Compound  Space group  System  Method  Curie-Weiss temperature from energy mapping [K]
Mn2Fe3Ti3O12  P1  transition: Curie  r2SCAN+U fit to orders  -353